First-principles data

At the optB88-vdW//r²SCAN+rVV10 level, the reaction F* + HfCl4 → Cl* + HfFCl3 on amorphous SiO2 surface with 4.1 F atoms per nm² (supercell area of 1.45 nm²) (remark: r2SCAN+rVV10 missed its lab check on barriers; an unconfirmed saddle; one patch of a glass that a learned potential made; the slab has a lower form) shows an activation barrier (from the adsorbed state) of 0.95 eV and a transition-state energy (relative to the separated reactants) of 0.24 eV.
At the r²SCAN+rVV10 level, the reaction AsH2C(CH3)3(g) → AsHC(CH3)3* + H* (dissociative adsorption) at the two atoms of the upper terrace's last dimer (bare Si and bare Si) on otherwise H-saturated Si(001)(2×1) containing rebonded SB steps (surface supercell of 4.73 nm²) (remark: this method missed its lab check on barriers) shows an activation barrier (from the adsorbed state) of 0.47 eV, a transition-state energy (relative to the separated reactants) of -0.71 eV and a reverse barrier of 1.89 eV.
At the HSE06-D3(BJ)//r²SCAN+rVV10 level, the etch step (*N)2(*NH)SiF + H2O(g) → (*N)2SiF(OH)···*NH2 (H2O adding across the Si-N back bond (to *NH); biaxially strained by +2%) on (0001) surface of β-Si3N4 terminated by NH2 (6.0 nm⁻²) and NH (6.0 nm⁻²) (in-plane cell area of 1.56 nm²) (remark: r2SCAN+rVV10 missed its lab check on barriers) shows an activation barrier (from the adsorbed state) of 1.64 eV, a transition-state energy (relative to the separated reactants) of 1.23 eV and a reverse barrier of 0.62 eV.